First-principles data

Formula  Space group  System  Method  Remark  Result
gallium(III) nitride  -  vacancy–Si defect pair (V_Ga–Si_Ga), most favourable atomic arrangement for each defect charge  r2SCAN meta-GGA  the spin is unsure; not checked against measurements  defect relaxation volume for q = 0 -3.5 Å^3; dE_f/dε for biaxial strain in the (001) plane, tension positive, q = 0 38 meV/%; dE_f/dε for uniaxial stress ∥ [100] (ε > 0 in tension, q = 0, min. over orientations) -21 meV/%; rate of change of the formation energy with uniaxial-stress tensile strain along [100], q = 0, highest value over orientations 41 meV/%
m-hafnium dioxide  -  Y–N defect pair (Y_Hf–N_O), most favourable atomic arrangement for each defect charge  HSE06 hybrid DFT  not checked against measurements  defect relaxation volume in charge state +4 at E_F = E_VBM 17.5 Å^3; charge-state +4 relaxation volume, Fermi level pinned to the conduction band edge 17.8 Å^3; ∂E^f/∂ε_biax, (001) plane, tensile ε > 0, q = +4, E_F = VBM -180 meV/%; ∂E_form/∂ε for [100] uniaxial loading with free lateral relaxation, tensile strain positive, charge +4, Fermi energy at the VBM -43 meV/%
θ-aluminium oxide  C2/m  Si–Hf defect pair (Si_Al–Hf_Al), most favourable atomic arrangement for each defect charge  r2SCAN meta-GGA  not checked against measurements  defect relaxation volume in charge state -2 at E_F = E_VBM 15.6 Å^3; charge-state -2 relaxation volume, Fermi level pinned to the conduction band edge 1.3 Å^3; ∂E^f/∂ε_biax, (001) plane, tensile ε > 0, q = -2, E_F = VBM -155 meV/%; ∂E_form/∂ε for [100] uniaxial loading with free lateral relaxation, tensile strain positive, charge -2, Fermi energy at the VBM -1 meV/%